At the HSE06 level, neutral V(Al) (site 3 of 3) in Ba2Ag3InAl4 in P-4m2 (30-atom cell) shows an electronic density of states near the Fermi level (within about 0.4 eV) of 0.459 states/eV per atom. At the PBEsol level, the (110) surface of CoNiCuAl3 in P4mm (4.1 Å film) shows an E_vac − E_F of 4.79 eV.